DFT results

At the r2SCAN + spin-orbit coupling level, Bi2Ba2O2Se3 in C2/m (remark: The undoped crystal's own electrons and holes change the coefficient by 10 μV/K or more up to 10¹⁸ per cm³ at 900 K, and the second set's often at heavier doping and lower temperature too. Those values hang on the gap, and on giving electrons and holes the same relaxation time. r2SCAN usually makes a gap too narrow. HSE06 gives these bands a gap of 1.42 eV) shows a undoped conductivity over relaxation time (600 K) of 0.00010 ×10¹⁸ per Ω m s and a undoped conductivity over relaxation time (900 K) of 0.0084 ×10¹⁸ per Ω m s.

At the r2SCAN+rVV10 and r2SCAN level, CAs2O5 in P1 shows a largest shear thickness coupling k2 of 24.5 %, a largest clamped film e31f of 0.43 C/m² and a largest harvesting figure of 2.4 GPa.

At the HSE06 + spin-orbit coupling level, electrons in Ga4As3P in P-43m shows a Seebeck coefficient at 900 K (doping 1e+18 per cm³) of -547 μV/K, a Seebeck coefficient at 900 K (doping 1e+19 per cm³) of -370 μV/K, a Seebeck coefficient at 900 K (doping 1e+20 per cm³) of -238 μV/K and a Seebeck coefficient at 900 K (doping 1e+21 per cm³) of -114 μV/K.

According to HSE06 + spin-orbit coupling, positive charge carriers (holes) in WTa12O33 in C2 (remark: The holes are so heavy that they may hop rather than move in bands, which the calculation assumes) has a Seebeck coefficient at 300 K (doping 1e+18 per cm³) of 700 μV/K, a Seebeck coefficient at 300 K (doping 1e+19 per cm³) of 501 μV/K, a Seebeck coefficient at 300 K (doping 1e+20 per cm³) of 302 μV/K and a Seebeck coefficient at 300 K (doping 1e+21 per cm³) of 76 μV/K.

According to r2SCAN, NaGeSbO5 in C2/c has a mean on site force constant (Na) of 52 N/m, a mean on site force constant (Ge) of 582 N/m, a mean on site force constant (Sb) of 607 N/m and a mean on site force constant (O) of 267 N/m.

At the r2SCAN level, Ta2ThO7 in C2/m (remark: without LO-TO splitting) shows a top optical phonon of 822 cm⁻¹.

At the r2SCAN level, ScLa2SbO7 in Imma shows a nearest neighbours (Sb–O) of 1.98 Å, a nearest neighbours (Sc–O) of 2.12 Å and a nearest neighbours (La–O) of 2.29 Å.

At the r2SCAN level, Na5P3O10 (pentasodium triphosphate) in C2/c shows a strongest infrared line of 873 cm-1, a strongest infrared line's intensity of 1164 km/mol, a total infrared intensity of 8028 km/mol and a highest polar longitudinal frequency of 1246 cm-1.